r2SCAN+rVV10 predicts that the (0001) facet of ordered W0.75Mo0.25SeS [P-6m2] (terminated by S over W, S, Se and Mo and, on the other side, terminated by Se over W) has a γ_avg of 0.20 J/m2, a cleavage energy Ecl of 24.9 meV/Å^2 and a mean direction-averaged surface stress (tensile positive) of 0.0 N/m. DFT-r2SCAN gives the (11-20) surface of Zr6CuBi2 [P-62m] (ending in Zr over 2 Zr and, on the other side, ending in 2 Zr over CuBi2) a γ_avg of 1.45 J/m2 and a mean direction-averaged surface stress (tensile positive) of 0.8 N/m. DFT-r2SCAN gives the (10-10) facet of trigonal CsNO3 (terminated by O over O and O and, on the other side, terminated by O over O, O and 2 N) a γ_avg of 0.17 J/m2, an offset of occupied surface levels above the VB edge of 0.40 eV and a mean direction-averaged surface stress (tensile positive) of 0.1 N/m. DFT-r2SCAN gives the (0001) facet of Sc2N [R-3m] (terminated by Sc over N) a γ_avg of 1.34 J/m2 and a mean direction-averaged surface stress (tensile positive) of 0.2 N/m.